Computed values

Q: What does r2SCAN give for FeCo₃ [P4/mmm, no. 123] (+2% biaxial strain parallel to (100))?
A: The near-Fermi-level density of states (DOS, window half-width ≈ 0.2 eV) is 0.709 states/eV per atom, the average Fermi velocity is 3.875 10⁵ m/s, the spin polarization near the Fermi level is -62.70 % and the largest atomic spin magnetic moment is 2.889 μB.

Task: estimate the r2SCAN result for RhCu₂ [P3̄m1, no. 164].
Answer: near-Fermi-level density of states (DOS, window half-width ≈ 0.2 eV) 0.787 states/eV per atom

Task: estimate the LDA result for PtPdTe₂Se₂ [Pm, no. 6].
Answer: near-Fermi-level density of states (DOS, window half-width ≈ 0.2 eV) 0.420 states/eV per atom

Task: estimate the r2SCAN result for CsCl-type HfOs (+1% biaxial strain parallel to (111)).
Answer: near-Fermi-level density of states (DOS, window half-width ≈ 0.2 eV) 0.128 states/eV per atom

Q: What does WC give for ZrNb2WN4 [Cm]?
A: The near-Fermi-level density of states (DOS, window half-width ≈ 0.2 eV) is 0.280 states/eV per atom.

Task: estimate the rSCAN result for RuNiAl₃ [I4mm, no. 107] (pressurized to 5 GPa).
Answer: near-Fermi-level density of states (DOS, window half-width ≈ 0.2 eV) 0.298 states/eV per atom

Q: What does AM05 give for MnPtGe [P6₃/mmc, no. 194]?
A: The near-Fermi-level density of states (DOS, window half-width ≈ 0.2 eV) is 0.648 states/eV per atom, the spin polarization near the Fermi level is -28.86 % and the largest atomic spin magnetic moment is 3.524 μB.

Q: What does PBE+SOC give for PbSiGe₂ [Pmm2, no. 25] (+1.6% [100] uniaxial strain)?
A: The near-Fermi-level density of states (DOS, window half-width ≈ 0.2 eV) is 0.081 states/eV per atom.

Q: What does rev-vdW-DF2 give for Li₈S [Immm, no. 71] (lattice fixed to that of Ag₈S)?
A: The near-Fermi-level density of states (DOS, window half-width ≈ 0.2 eV) is 0.238 states/eV per atom.

Q: What does LDA give for RuCo3Ag2 [Pmmm] (on the lattice of RuCo3Ni2)?
A: The near-Fermi-level density of states (DOS, window half-width ≈ 0.2 eV) is 1.122 states/eV per atom, the spin polarization near the Fermi level is -29.91 % and the largest atomic spin magnetic moment is 1.468 μB.

Task: estimate the WC result for Ni₂SeO [P4/mmm, no. 123] (pressurized to 5 GPa).
Answer: near-Fermi-level density of states (DOS, window half-width ≈ 0.2 eV) 0.860 states/eV per atom, average Fermi velocity 4.587 10⁵ m/s, spin polarization near the Fermi level -5.23 % and largest atomic spin magnetic moment 0.405 μB

Task: estimate the r2SCAN+rVV10 result for Na₆ZnSb₂ [C2/m, no. 12].
Answer: near-Fermi-level density of states (DOS, window half-width ≈ 0.2 eV) 0.255 states/eV per atom